When the reaction H* + H* → H2(g) (recombinative desorption) at two top atoms that surface each other across a trough (Ge-H and Sn-H) on H-covered Ge(110) (1.36 nm² cell) is calculated with r2SCAN+rVV10 (remark: this method missed its lab check on barriers), the activation barrier is 1.37 eV, the reverse barrier (from the adsorbed products) is 0.08 eV and the overall barrier (largest rise from any state to a later one, desorption included) is 1.37 eV.

When the reaction Ge2H6(g) → GeH3* + GeH3* (dissociative adsorption; GeH3 goes to the Ge adatom and GeH3 to the Ge rest atom) at an adatom and the nearest rest atom (bare Ge and bare Ge) on adatom-reconstructed clean Ge(111)-2×2 (lateral cell area of 1.66 nm²) is calculated with RPBE//r2SCAN+rVV10 (remark: r2SCAN+rVV10 missed its lab check on barriers), the activation barrier (from the adsorbed state) is 0.86 eV, the transition-state energy (relative to the separated reactants) is 1.09 eV, the reverse barrier is 1.66 eV and the overall barrier (largest rise from any state to a later one) is 1.09 eV.

We ran HSE06-D3(BJ)//r2SCAN+rVV10 on the reaction C2H5O* + H* → EtOH at a full inhibitor layer of ethanol (bound by EtOH + OH* → C2H5O* + H2O; 5.4 per nm²) on a-Al$_{2}$O$_{3}$ (7.2 OH/nm²) (slab cell with a surface area of 1.11 nm²) (remark: r2SCAN+rVV10 missed its lab check on layers' densities and losses; one patch of a glass that a learned potential made; the slab has a lower form) and found that its activation barrier is 0.34 eV, its reaction energy (to the adsorbed products) is 0.13 eV, its reaction energy (to the separated products) is 0.94 eV and its desorption energy of the gaseous product is 0.81 eV.

When the reaction SiHCl(g) + H* → SiH2Cl* (insertion in a surface bond) at a surface C atom at a step's edge on H-terminated 4H-SiC(0001) with bilayer steps (lateral cell area of 2.62 nm²) is calculated with ωB97M-V//r2SCAN+rVV10 (remark: not checked against measurements), the activation barrier (from the adsorbed state) is 1.84 eV, the transition-state energy (relative to the separated reactants) is 1.28 eV and the reverse barrier is 3.12 eV.

When the reaction O-H* + SiPh(OMe)3 → O-Si(OMe)3* + C6H6 (first ligand exchange) on amorphous SiO2 with 4.1 OH per nm² (1.45 nm² cell) is calculated with ωB97M-V//r2SCAN+rVV10 (remark: r2SCAN+rVV10 missed its lab check on barriers; one patch of a glass that a learned potential made), the activation barrier (from the adsorbed state) is 1.89 eV, the transition-state energy (relative to the separated reactants) is 0.36 eV, the reverse barrier (from the adsorbed products) is 2.66 eV and the overall barrier (largest rise from any state to a later one, desorption included) is 1.89 eV.

When the reaction butanal → C4H7O* + H* (by C-H scission) on Cu$_{2}$O(100) with 5.6×10¹⁴ cm⁻² bridging OH (copper native oxide model) (slab cell with a surface area of 1.43 nm²) is calculated with r2SCAN+rVV10 (remark: this method missed its lab check on barriers), the activation barrier (from the adsorbed state) is 1.45 eV and the transition-state energy (relative to the separated reactants) is 0.70 eV.

We ran HSE06-D3(BJ)//r2SCAN+rVV10 with a ωB97M-V cluster correction on the reaction Al(CH3)3(g) → Al(CH3)2* + CH3* (dissociative adsorption) at two bonded surface atoms (bare Si and bare Si) on H-terminated Si(110) except at the reaction site (lateral cell area of 1.25 nm²) (remark: r2SCAN+rVV10 missed its lab check on barriers; a barrierless path may exist; the saddle may be that of another motion) and found that its activation barrier (from the adsorbed state) is 0.00 eV, its transition-state energy (relative to the separated reactants) is -0.83 eV and its reverse barrier is 1.85 eV.

When the reaction Si2H6(g) → Si2H5* + H* (dissociative adsorption) at the two atoms of one dimer (bare Ge and bare Ge) on clean Ge0.875Sn0.125(001)-2×1, strained to the lattice of Ge (−1.9%) (2.56 nm² cell) is calculated with RPBE//r2SCAN+rVV10 (remark: r2SCAN+rVV10 missed its lab check on barriers; one random arrangement of the alloy), the activation barrier (from the adsorbed state) is 0.49 eV, the transition-state energy (relative to the separated reactants) is 0.78 eV, the reverse barrier is 1.43 eV and the overall barrier (largest rise from any state to a later one) is 0.78 eV.

We ran HSE06-D3(BJ)//r2SCAN+rVV10 on the reaction RuO4 → RuO4 (which only trades O with the surface, and is left with no bond to it) on amorphous MoO3 with 4.1 OH per nm² (a model of molybdenum's native oxide) (1.46 nm² cell) (remark: r2SCAN+rVV10 missed its lab check on barriers; from a constrained structure, not a true saddle; one patch of a glass that a learned potential made) and found that its activation barrier (from the adsorbed state) is 1.40 eV and its transition-state energy (relative to the separated reactants) is 0.98 eV.

When the ligand transfer O* + PCl3 → O-PCl2* + Cl*, which hands Cl to a top Hf atom (originally bonded to 6 O) on bare m-HfO$_{2}$($\bar{1}$11) surface (A = 1.31 nm² per surface cell) is calculated with r2SCAN+rVV10 (remark: not checked against measurements; the ligand ends on another atom), the activation barrier (from the adsorbed state) is 0.05 eV, the transition-state energy (relative to the separated reactants) is -1.07 eV, the reverse barrier is 1.83 eV and the overall barrier (largest rise from any state to a later one) is 0.05 eV.

When the etch step SF4(g) → F (on 1 Ti) + SF3 (on 1 O) (SF4 breaking its S-F bond) on clean rutile TiO$_{2}$(110) surface (A = 1.15 nm² per surface cell) is calculated with r2SCAN+rVV10 (remark: not checked against measurements; no saddle was found; sensitive to the slab's thickness; the barrier from the intact adsorbed state is unknown), the activation barrier (from the start of the path) is 0.00 eV.

We ran HSE06-D3(BJ)//r2SCAN+rVV10 on the reaction BH3(g) → BH2* + H* (dissociative adsorption; BH2 goes to the B atom and H to the Ge atom) at the two atoms of one dimer (bare Ge and bare B) on clean Ge(001)-(2×1) surface (lateral cell area of 2.56 nm²) (remark: r2SCAN+rVV10 missed its lab check on barriers; a higher saddle may lie on the way; a lower path may exist; the saddle covers only a later part of the step) and found that its activation barrier (from the adsorbed state) is 0.56 eV, its transition-state energy (relative to the separated reactants) is -1.56 eV and its reverse barrier is 0.12 eV.

We ran rev-vdW-DF2//r2SCAN+rVV10 on the reaction SiH(NMe2)3 → SiH(NMe2)2* + NMe2* (SiH(NMe2)3 = tris(dimethylamino)silane) on bare W(110) (1.13 nm² cell) (remark: r2SCAN+rVV10 missed its lab check on barriers) and found that its activation barrier (from the adsorbed state) is 0.17 eV and its transition-state energy (relative to the separated reactants) is -1.73 eV.

When the reaction Ru(EtCp)2 → Ru(EtCp)* + EtCp* (Ru(EtCp)2 = bis(ethylcyclopentadienyl)ruthenium) on bare Cu(111) (0.88 nm² cell) is calculated with RPBE//r2SCAN+rVV10 (remark: r2SCAN+rVV10 missed its lab check on barriers; from a constrained structure, not a true saddle), the activation barrier (from the adsorbed state) is 1.13 eV and the transition-state energy (relative to the separated reactants) is 1.65 eV.

We ran optB88-vdW//r2SCAN+rVV10 on the reaction Ru(PhEt)(Et-chd) → Ru(PhEt)* + Et-chd* (Ru(PhEt)(Et-chd) = (1-ethyl-1,4-cyclohexadiene)(ethylbenzene)ruthenium) at a full inhibitor layer of ethanol (bound by EtOH → C2H5O* + ½ H2; 6.7 per nm²) on pristine TiN(100) (slab cell with a surface area of 1.78 nm²) (remark: not checked against measurements; a surface atom is drawn up, over an unknown barrier; from a constrained structure, not a true saddle; its electronic state is in doubt) and found that its activation barrier (from the adsorbed state) is 6.80 eV.

We ran rev-vdW-DF2//r2SCAN+rVV10 on the reaction O-Zr(NMe2)3* + H2O → O-Zr(NMe2)2(OH)* + HNMe2 (co-reactant's ligand exchange; following O-H* + Zr(NMe2)4 → O-Zr(NMe2)3* + HNMe2; the grafted Zr is bonded to one O and one OH of the surface) on a-InGaZnO$_{4}$ with 6.9 OH/nm² (lateral cell area of 1.16 nm²) (remark: r2SCAN+rVV10 missed its lab check on barriers; a higher saddle may lie on the way; a lower path may exist; one patch of a glass that a learned potential made) and found that its activation barrier (from the adsorbed state) is 0.81 eV, its transition-state energy (relative to the separated reactants) is -0.26 eV and its reverse barrier (from the adsorbed products) is 0.99 eV.

We ran HSE06-D3(BJ)//r2SCAN+rVV10 with a ωB97M-V cluster correction on the reaction Si2H6(g) → SiH3* + SiH3* (dissociative adsorption; SiH3 goes to the Sb atom and SiH3 to the Si atom) at the two atoms of one dimer (bare Si and bare Sb) on Si(001)-(2×1) with all other surface sites capped by H (lateral cell area of 2.36 nm²) (remark: r2SCAN+rVV10 missed its lab check on barriers; other bonds change too; the surface rearranged as it relaxed) and found that its activation barrier (from the start of the path) is 0.93 eV, its transition-state energy (relative to the separated reactants) is 0.59 eV, its reverse barrier is 0.96 eV and its overall barrier (largest rise from any state to a later one) is 0.93 eV.

When the reaction SiH2Cl2(g) → SiHCl2* + H* (dissociative adsorption; SiHCl2 goes to the Ge atom and H to the Si atom) at the two atoms of one dimer (bare Si and bare Ge) on Si(001)-(2×1) with all other surface sites capped by H (lateral cell area of 2.36 nm²) is calculated with ωB97M-V//r2SCAN+rVV10 (remark: r2SCAN+rVV10 missed its lab check on barriers), the activation barrier (from the adsorbed state) is 0.29 eV, the transition-state energy (relative to the separated reactants) is -0.15 eV, the reverse barrier is 2.21 eV and the overall barrier (largest rise from any state to a later one) is 0.29 eV.

We ran r2SCAN+rVV10 on the reaction O-H* + MoO2(acac)2 → O-MoO(OH)(acac)2* (MoO2(acac)2 = bis(acetylacetonato)dioxomolybdenum) on β-Si3N4(0001) with 6.0 OH and 6.0 NH per nm² (1.50 nm² cell) (remark: this method missed its lab check on barriers; a higher saddle may lie on the way; an unconfirmed saddle; the slab has a lower form) and found that its activation barrier (from the adsorbed state) is 1.23 eV and its transition-state energy (relative to the separated reactants) is -0.16 eV.

We ran r2SCAN+rVV10 on the reaction Si-H + NH3 → Si-NH2 + H2 of one molecule with one Si-H bond in amorphous SiCN:H with a hydrogen content of 21 at.% (simulation cell Si$_{46}$N$_{32}$C$_{26}$H$_{28}$) (for the bond that gave the lowest TS in the search) (remark: barely checked against measurements; the glass is a bond-switching model; this glass's gap and easiest reactions may be those of defects; probably about 0.2 eV too low, to judge by coupled cluster on molecules) and found that its activation barrier (from the molecule's lowest state beside the bond) is 1.02 eV.

We ran rev-vdW-DF2//r2SCAN+rVV10 on the etch step CCl4(g) → CCl3 (on 1 Ru) + Cl (on 1 Ru), where the CCl3 is held only through its Cl, with no bond from its C to the surface (CCl4 breaking its C-Cl bond) on pristine RuAl(110) surface (A = 1.00 nm² per surface cell) (remark: not checked against measurements; its electronic state is in doubt; r2SCAN+rVV10's magnetism here may be an artefact) and found that its activation barrier (from the adsorbed state) is 0.15 eV, its transition-state energy (relative to the separated reactants) is -1.12 eV and its overall barrier (largest rise from any state to a later one) is 0.25 eV.

We ran r2SCAN+rVV10 on the reaction Si-C + HF → Si-F + H-C of one molecule with one Si-C bond in amorphous SiOCN with 11% H (modelled as Si40O40N18C10H14) (at the bond with the lowest transition state found) (remark: barely checked against measurements; the glass is a bond-switching model; probably about 0.2 eV too low, to judge by coupled cluster on molecules) and found that its activation barrier (from the molecule's lowest state beside the bond) is 1.12 eV.